r2SCAN run on orthorhombic CuVO3 in #63 finished: density of electronic states g(E) within roughly 0.2 eV on either side of the Fermi level = 0.222 states/eV per atom
r²SCAN+rVV10 run on tetragonal V2Ag3Zn in #123 (remark: not the ground state; doubtful) finished: density of electronic states g(E) within roughly 0.2 eV on either side of the Fermi level = 1.023 states/eV per atom
r²SCAN+SOC run on tetragonal PtPdAgGa in #99, on the lattice of PtPdAgAl finished: density of electronic states g(E) within roughly 0.2 eV on either side of the Fermi level = 0.254 states/eV per atom, average electron speed at the Fermi level = 9.380 10⁵ m/s
HSE06+D3(BJ) run on 3R-niobium diselenide, -1.5% uniaxial strain along [11-20] finished: density of electronic states g(E) within roughly 0.2 eV on either side of the Fermi level = 0.667 states/eV per atom, average electron speed at the Fermi level = 3.374 10⁵ m/s, elastic strain energy = 2.345 meV per atom, uniaxial stress σ (positive in tension) = -2.585 GPa
r2SCAN run on Mg2ZrIn in P4/mmm finished: density of electronic states g(E) within roughly 0.2 eV on either side of the Fermi level = 0.457 states/eV per atom, average electron speed at the Fermi level = 4.737 10⁵ m/s, polarization-averaged intraband plasma energy = 4.007 eV, intraband plasma energy for polarisation parallel to the basal plane = 4.030 eV, c-axis Drude plasma frequency = 3.962 eV, directionally averaged resistivity–mean free path product = 18.35 10⁻¹⁶ Ω m²
r²SCAN+rVV10 run on hexagonal YMo2B6 in #191 finished: density of electronic states g(E) within roughly 0.2 eV on either side of the Fermi level = 0.455 states/eV per atom
MS-B86bl run on tetragonal Ca2YMg3 in #123 finished: density of electronic states g(E) within roughly 0.2 eV on either side of the Fermi level = 0.987 states/eV per atom
PBEsol run on tetragonal BaCa2Zn in #123 finished: density of electronic states g(E) within roughly 0.2 eV on either side of the Fermi level = 1.094 states/eV per atom, average electron speed at the Fermi level = 2.748 10⁵ m/s, GH = 12.63 GPa, Hill-averaged Young's modulus = 31.00 GPa, c11 = 41.70 GPa, c12 = 2.99 GPa
vdW-DF-cx run on orthorhombic Mn2CoB2 in #65 finished: density of electronic states g(E) within roughly 0.2 eV on either side of the Fermi level = 0.712 states/eV per atom, spin polarization around the Fermi energy = -29.68 %, largest single-site spin moment (m_max) = 2.050 μ_B
r2SCAN run on tetragonal SrPd2As2 in #139 finished: density of electronic states g(E) within roughly 0.2 eV on either side of the Fermi level = 0.377 states/eV per atom
r²SCAN+rVV10 run on Ge2TeSe4S2 in C2, -3% uniaxial strain along [010], other dimensions held finished: density of electronic states g(E) within roughly 0.2 eV on either side of the Fermi level = 0.108 states/eV per atom, elastic strain energy = 7.958 meV per atom, uniaxial stress σ (positive in tension) = -3.612 GPa
TM run on tetragonal Ni6SiAs in #123 (remark: doubtful: the average over energy may be far from the value at the Fermi level itself, and can even change the other way) finished: density of electronic states g(E) within roughly 0.2 eV on either side of the Fermi level = 0.597 states/eV per atom
PBEsol run on cubic Sm3CoSn in #221 (remark: doubtful) finished: density of electronic states g(E) within roughly 0.2 eV on either side of the Fermi level = 6.240 states/eV per atom, spin polarization around the Fermi energy = 95.68 %, largest single-site spin moment (m_max) = 5.462 μ_B
SCAN run on cubic BaMg in #221 finished: density of electronic states g(E) within roughly 0.2 eV on either side of the Fermi level = 0.812 states/eV per atom, average electron speed at the Fermi level = 5.262 10⁵ m/s
AM05 run on cubic V4FeW3 in #229 finished: density of electronic states g(E) within roughly 0.2 eV on either side of the Fermi level = 0.544 states/eV per atom
LDA run on tetragonal Sc3TiIn4 in #139, on the lattice of LuSc3In4 finished: density of electronic states g(E) within roughly 0.2 eV on either side of the Fermi level = 1.123 states/eV per atom, spin polarization around the Fermi energy = -2.17 %, largest single-site spin moment (m_max) = 0.359 μ_B
PBEsol run on rhombohedral CaAl2Sb2 in #166, on the lattice of CaAl2As2 finished: density of electronic states g(E) within roughly 0.2 eV on either side of the Fermi level = 0.069 states/eV per atom
r2SCAN run on B2 TiCo in #221, +2.25% shear strain between [001] and [110] finished: density of electronic states g(E) within roughly 0.2 eV on either side of the Fermi level = 0.599 states/eV per atom, average electron speed at the Fermi level = 4.179 10⁵ m/s, spin polarization around the Fermi energy = 65.72 %, largest single-site spin moment (m_max) = 1.378 μ_B, elastic strain energy = 1.904 meV per atom, τ = 2.062 GPa
r²SCAN-L run on PtCu3 in Pm-3m, -1.2% biaxial strain in the (001) plane finished: density of electronic states g(E) within roughly 0.2 eV on either side of the Fermi level = 0.448 states/eV per atom, elastic strain energy = 2.802 meV per atom, average in-plane normal stress (+ tensile, − compressive) = -2.165 GPa
r²SCAN+SOC run on tetragonal AgLaCu in #129, on the lattice of MgLaCu finished: density of electronic states g(E) within roughly 0.2 eV on either side of the Fermi level = 0.808 states/eV per atom
optB88-vdW run on tetragonal HfPt2Si2 in #139 finished: density of electronic states g(E) within roughly 0.2 eV on either side of the Fermi level = 0.504 states/eV per atom
HSE06 run on tetragonal WRu3Al2 in #123, -2% biaxial strain in the (100) plane finished: density of electronic states g(E) within roughly 0.2 eV on either side of the Fermi level = 0.287 states/eV per atom, average in-plane normal stress (+ tensile, − compressive) = -8.430 GPa
PBEsol run on beta-tin finished: density of electronic states g(E) within roughly 0.2 eV on either side of the Fermi level = 0.467 states/eV per atom, average electron speed at the Fermi level = 12.85 10⁵ m/s, polarization-averaged intraband plasma energy = 9.117 eV, intraband plasma energy for polarisation parallel to the basal plane = 9.398 eV, c-axis Drude plasma frequency = 8.527 eV, directionally averaged resistivity–mean free path product = 8.290 10⁻¹⁶ Ω m²
r2SCAN run on tetragonal V3Nb5 in #123 finished: density of electronic states g(E) within roughly 0.2 eV on either side of the Fermi level = 1.604 states/eV per atom
LDA run on monoclinic Ge3S4Se2 in #12 finished: density of electronic states g(E) within roughly 0.2 eV on either side of the Fermi level = 0.101 states/eV per atom
r2SCAN run on TiCu2Sb in P4/mmm finished: density of electronic states g(E) within roughly 0.2 eV on either side of the Fermi level = 0.424 states/eV per atom, average electron speed at the Fermi level = 4.788 10⁵ m/s, polarization-averaged intraband plasma energy = 4.340 eV, intraband plasma energy for polarisation parallel to the basal plane = 4.656 eV, c-axis Drude plasma frequency = 3.624 eV, directionally averaged resistivity–mean free path product = 13.67 10⁻¹⁶ Ω m²
mBEEF run on HfZrTiN3 in P3m1 finished: density of electronic states g(E) within roughly 0.2 eV on either side of the Fermi level = 0.344 states/eV per atom
SCAN run on cubic Pt6AuAs in #225, on the lattice of Pt6AuSb finished: density of electronic states g(E) within roughly 0.2 eV on either side of the Fermi level = 0.908 states/eV per atom
optB88-vdW run on hexagonal tungsten phosphide (WP) in #194, started as NiAs type finished: density of electronic states g(E) within roughly 0.2 eV on either side of the Fermi level = 0.400 states/eV per atom, average electron speed at the Fermi level = 6.516 10⁵ m/s, energy per atom referenced to the Pnma structure = 41.72 meV per atom
r²SCAN+SOC run on tetragonal SrMgPd2Zn in #119 finished: density of electronic states g(E) within roughly 0.2 eV on either side of the Fermi level = 0.347 states/eV per atom
vdW-DF-C09 run on TaRu3 in P63/mmc finished: density of electronic states g(E) within roughly 0.2 eV on either side of the Fermi level = 1.249 states/eV per atom
PBEsol run on CaLaRuNi in Amm2 finished: density of electronic states g(E) within roughly 0.2 eV on either side of the Fermi level = 1.074 states/eV per atom, average electron speed at the Fermi level = 2.096 10⁵ m/s